Within PBEsol+DMFT, KNaLiRhH6 (space group F-43m) is found to have a maximum long-time d-shell magnetic moment in the paramagnetic phase of 0.041 Bohr magnetons and a largest equal-time local magnetic moment of any d shell of 1.048 Bohr magnetons.
A (110)-oriented film of Ti4IrCu (about 8 Å thick, with Li for the outermost Cu) was studied in PBEsol+DMFT, where its maximum long-time d-shell magnetic moment in the paramagnetic phase equals 0.673 Bohr magnetons, its largest equal-time local magnetic moment of any d shell equals 1.825 Bohr magnetons and its mass enhancement factor equals 1.359.
Within PBEsol+DMFT, a neutral aluminum-on-copper antisite (Al_Cu) (next to 8 Pt and 4 Ru) in RuPt4Cu2Al (space group P4/mmm) (32-atom cell) is found to have a maximum long-time d-shell magnetic moment in the paramagnetic phase of 0.650 Bohr magnetons and a largest equal-time local magnetic moment of any d shell of 1.645 Bohr magnetons.
Within PBEsol+DMFT, an atomically thin sheet of PbMn2Br6 (space group C2/m) (1 layer) is found to have a maximum long-time d-shell magnetic moment in the paramagnetic phase of 4.876 Bohr magnetons and a largest equal-time local magnetic moment of any d shell of 4.888 Bohr magnetons.